First-principles data

compound	case	functional	remark	result
amorphous MoO3 with 4.1 OH per nm² (a model of molybdenum's native oxide)	reaction O-H* + HfCp2Cl2 → O-Hf(C5H5)Cl2* + CpH (HfCp2Cl2 = dichlorobis(cyclopentadienyl)hafnium), 1.46 nm² cell	rev-vdW-DF2//r2SCAN+rVV10	r2SCAN+rVV10 missed its lab check on barriers; from a constrained structure, not a true saddle; one patch of a glass that a learned potential made	barrier height measured from the adsorbed state 1.01 eV; apparent barrier (transition state vs. separated reactants) 0.15 eV
α-cristobalite SiO₂(101) with 4.9 Q3 silanols (single Si-OH) per nm²	reaction O-AlEt2* → O-Al(CH2CH2)* + C2H6 (hydrogen transfer between ligands; following O-H* + AlEt3 → O-AlEt2* + C2H6; the grafted Al is bonded to one O and one OH of the surface), surface cell area 1.63 nm²	RPBE//r2SCAN+rVV10	not checked against measurements; a lower path may exist	reaction barrier 2.99 eV; reverse barrier height with respect to the products in their adsorbed state 1.58 eV
clean molybdenum (110) surface	reaction [C4H10O3P]* + Mo(CO)6 → [C4H10O3P]Mo(CO)5* + CO at a full inhibitor layer of butylphosphonic acid (bound by BuPO3H2 → PC4H10O3* + ½ H2; 5.9 per nm²), 1.54 nm² surface unit cell	optB88-vdW//r2SCAN+rVV10	not checked against measurements; from a constrained structure, not a true saddle; its electronic state is in doubt	barrier height measured from the adsorbed state 6.12 eV
otherwise H-covered Si(001) with a (2×1) reconstruction	reaction B2H6(g) → BH3* + BH3(g) (dissociative adsorption; one BH3 stays on the Ga atom) at the two atoms of one dimer (bare Si and bare Ga), surface cell area 2.36 nm²	HSE06-D3(BJ)//r2SCAN+rVV10	r2SCAN+rVV10 missed its lab check on barriers; the products lie above the transition state; the saddle covers only part of the step	ΔE‡ (from the adsorbed state) 0.39 eV; apparent activation energy (TS relative to the separated reactants) -0.05 eV; overall activation energy, largest rise from any state to a later one, with desorption included 0.87 eV
native copper oxide modeled as Cu₂O(100) with 5.6 bridging OH nm⁻²	reaction O-H* + HfCp2Me2 → O-Hf(C5H5)2Me* + CH4 (HfCp2Me2 = bis(cyclopentadienyl)dimethylhafnium), 1.43 nm² surface unit cell	r2SCAN+rVV10	this method missed its lab check on barriers	barrier height measured from the adsorbed state 0.37 eV; apparent barrier (transition state vs. separated reactants) -0.61 eV
AlN(0001) with θ(NH₂) = 0.75 and θ(NH₃) = 0.25 per top-layer Al atom	reaction N-H* + HfCp(OMe)3 → N-Hf(OMe)3* + CpH (HfCp(OMe)3 = (cyclopentadienyl)trimethoxohafnium), 1.00 nm² surface unit cell	r2SCAN+rVV10	this method missed its lab check on barriers; a lower path may exist; the polar slab has an unscreened field	barrier height measured from the adsorbed state 1.80 eV; apparent barrier (transition state vs. separated reactants) 1.00 eV
clean InN(10-10)	reaction SiH4(g) → SiH3* + H* (dissociative adsorption; SiH3 goes to the N atom and H to the In atom) at two bonded surface atoms (bare In and bare N), 1.61 nm² cell	RPBE//r2SCAN+rVV10	r2SCAN+rVV10 missed its lab check on barriers	ΔE‡ (from the adsorbed state) 0.21 eV; apparent activation energy (TS relative to the separated reactants) 0.28 eV; backward reaction barrier 2.00 eV; ΔE‡_overall, largest rise from any state to a subsequent one 0.28 eV
otherwise clean Si0.25Ge0.75(001)-2×1, strained to the lattice of Si (−3.0%)	reaction H* + H* → H2(g) (recombinative desorption) at neighbouring atoms of two dimers in one row (Si-H and Si-H), 2.36 nm² cell	rev-vdW-DF2//r2SCAN+rVV10	r2SCAN+rVV10 missed its lab check on barriers; a state with two lone dangling bonds may have a lower, spin-polarized form; one random arrangement of the alloy	reaction barrier 1.74 eV; reverse barrier height with respect to the products in their adsorbed state 0.35 eV
monoclinic HfO₂(1̄11) ALD starting surface with 2.3 terminal hydroxyls and 2.3 bridging hydroxyls (OH) per nm²	reaction O-H* + TiCl4 → O-TiCl3* + HCl (first ligand exchange), surface cell area 1.31 nm²	r2SCAN+rVV10	this method missed its lab check on barriers; a lower path may exist	ΔE‡ (from the adsorbed state) 0.41 eV; apparent activation energy (TS relative to the separated reactants) -1.49 eV; reverse barrier height with respect to the products in their adsorbed state 0.67 eV
2×1-reconstructed clean Si(001) surface at −1.5% biaxial in-plane strain	reaction S (adatom) + Si (top layer) → S (top layer) + Si (adatom) (an adatom's exchange into the top layer), surface cell area 2.29 nm²	r2SCAN+rVV10	not checked against measurements; a bare dimer is flat rather than buckled in some state	reaction barrier 1.59 eV; backward reaction barrier 0.68 eV; ΔE‡_overall, largest rise from any state to a subsequent one 1.59 eV
2×1-reconstructed Si₀.₅Ge₀.₅(100) surface, one F per dimer atom	etch step F2(g) → F (on a further Ge) + F (on the site's own Ge), with none of the surface's bonds parted (the first reaction of F2 near the Ge-Si dimer bond of (*Ge)2(*SiF)GeF), surface unit cell of 1.22 nm²	r2SCAN+rVV10	this method missed its lab check on barriers; another bond may react more easily; no saddle was found; one random arrangement of the alloy	E_a from the initial state of the path 0.00 eV
clean Si(001)-2×1, strained by +3.0% in its plane	reaction Al (adatom) + Si (top layer) → Al (top layer) + Si (adatom) (an adatom's exchange into the top layer), 2.51 nm² cell	RPBE//r2SCAN+rVV10	not checked against measurements; a bare dimer is flat rather than buckled in some state; its electronic state is in doubt; on this stretched face a flat dimer may be lower	reaction barrier 0.91 eV; backward reaction barrier 0.49 eV
amorphous-phase InGaZnO₄	reaction Ga-O + H2 → Ga-H + H-O of one molecule with one Ga-O bond, at the bond with the lowest-energy activated complex found	rev-vdW-DF2 on r2SCAN+rVV10 geometries	barely checked against measurements; a learned potential made the glass; probably about 0.2 eV too low, to judge by coupled cluster on molecules; the search is unsure in glasses with a metal; reducing the cations instead may be far more favourable; the attacked bond doesn't fully break; includes the molecule's move from another atom, where it may react more easily	activation barrier ΔE‡ referenced to the molecule's most stable precursor state at the bond 0.10 eV
surface-fluorinated β-Ga₂O₃(010), 11.6 F nm⁻²	ligand transfer F* + HI → I* + HF, which hands I to a top Ga atom (originally bonded to 3 F and 2 O), surface unit cell of 1.37 nm²	RPBE//r2SCAN+rVV10	r2SCAN+rVV10 missed its lab check on barriers; a higher saddle may lie on the way; the saddle covers only a later part of the step; the saddle may be that of another motion; the surface is metastable, as it has a lower form	E_a from the initial state of the path 0.14 eV; energy of the transition state relative to the isolated reactants -0.14 eV
amorphous Si3N4 with 4.3 NH2 and 4.3 NH per nm², carrying the product of Mo(C6H6)2 → Mo(C6H6)* + C6H6	reaction Mo(C6H6)* + H2 → Mo(H2)* + C6H6 (with the co-reactant's H-H bond parted), 1.16 nm² surface unit cell	rev-vdW-DF2//r2SCAN+rVV10	not checked against measurements; a higher saddle may lie on the way; a lower path may exist; a structure isn't fully relaxed; includes a rearrangement of the surface; its edge-sharing tetrahedra may be unusually reactive; its electronic state is in doubt; one patch of a glass that a learned potential made; the adsorbed molecule has a nearly broken bond; the precursor's own reaction is doubtful; the products lie above the transition state; the saddle may be that of another motion; the slab has a lower form	barrier height measured from the adsorbed state 1.99 eV
otherwise H-covered Si(001) with a (2×1) reconstruction	reaction SiCl3* + H* → SiCl2* + HCl(g) (elimination from an adsorbed fragment; the group's Cl leaves with the other site's H) at neighbouring atoms of two dimers in one row (Si-SiCl3 and Si-H), surface cell area 2.36 nm²	r2SCAN+rVV10	not checked against measurements; a lower path may exist	reaction barrier 3.30 eV